Compound & Symmetry & Case & Theory & Lowest Γ-point phonon frequency excluding acoustic modes (imaginary reported as negative) [cm⁻¹] \\
\hline
Be4CdSe5 & I-4m2, tetragonal & - & DFT-PBE & 49.02 \\
ordered Ga0.75Al0.25As & P3m1, trigonal & - & DFT (LDA) & 50.15 \\
ordered Zr0.5Ti0.5O2 & I-4m2, tetragonal & -1% (001) biaxial strain & DFT-PBEsol & -94.97 \\
Cu2Pt3Co3 & R3m, rhombohedral & - & MACE-MPA-0 (machine-learned potential) & 34.63 \\